Q: What does r2SCAN+rVV10 give for La substituting for Y (La_Y) in YFeC in P42/mmc (1 out of 8)?
A: The substitution energy E_sub is 0.79 eV.

Q: What does MACE-MPA-0 (machine-learned potential) give for Mo substituting for Zr (Mo_Zr) in ordered Hf0.5Zr0.5N in P-6m2 (1 out of 9)?
A: The substitution energy E_sub is 3.04 eV.

Task: estimate the DFT (PBEsol) result for Zn substituting for B (next to 3 As and 1 P) in B4NP2As in Cm (1 in 16).
Answer: substitution energy E_sub 2.30 eV

Task: estimate the BEEF-vdW result for P substituting for C (next to 3 Nb and 3 W) in Ta3Nb3W2C4 in P3m1 (1 in 16) (remark: doubtful: it includes the strain energy of another functional's geometry).
Answer: substitution energy E_sub 1.81 eV

Task: estimate the r2SCAN+rVV10 result for Mg substituting for Mn (Mg_Mn) in Mn2Al in I4/mmm (1 out of 18).
Answer: substitution energy E_sub 2.02 eV

Q: What does hybrid DFT (HSE06) give for W substituting for Hf (W_Hf) in CaHfCu4Al2 in P-6m2 (1 out of 4)?
A: The substitution energy E_sub is 2.35 eV.

Q: What does hybrid DFT (HSE06) give for Cu substituting for Zn (Cu_Zn) in LaZnC in C2/m (1 out of 8) (remark: doubtful: it includes the strain energy of another functional's geometry)?
A: The substitution energy E_sub is 0.33 eV.

Task: estimate the DFT (r2SCAN) result for Sc substituting for Ti (Sc_Ti) in TiNi2Si6 in P-3m1 (1 out of 4).
Answer: substitution energy E_sub -0.28 eV

Q: What does BEEF-vdW give for V substituting for W in Nb5WC3 in P3m1 (1 in 4) (remark: doubtful: it includes the strain energy of another functional's geometry)?
A: The substitution energy E_sub is -0.46 eV.

Task: estimate the PET-OMAD-S (machine-learned potential) result for Sn substituting for Ti (Sn_Ti) (site 2 of 3) in SrPb2Ti3O9 in Pm (1 out of 6).
Answer: substitution energy E_sub 4.83 eV

Task: estimate the SevenNet-0 (machine-learned potential) result for Al substituting for Cu (Al_Cu) in stannite-type Cu2ZnSnSe4 (1 out of 8).
Answer: substitution energy E_sub -0.96 eV

Q: What does hybrid DFT (HSE06) give for Sc substituting for Ti (Sc_Ti) (14-fold site) in Ti5Ni3 in P4/mmm (1 out of 20)?
A: The substitution energy E_sub is 0.29 eV.